Computed values

With HSE06 ΔSCF on r2SCAN+rVV10 geometries, we obtain for an O atom (in C3H7O2V; bonded to V) of the adsorbed product of the step O-H* + O-VO(OiPr)2* → (O)2VO(OiPr)* + iPrOH (earlier: VO(OiPr)3 binds at O-H and loses OiPr as iPrOH) on amorphous SiO2 with 4.1 OH per nm² (coverage 0.69 per nm²) (remark: not checked against measurements; one small patch, and a learned potential made the glass; the surface is metastable, as it has a lower form; the product may have lower forms) a core-level O 1s binding-energy shift (relative to O bonded to V in gaseous VO(OiPr)3) of 0.89 eV.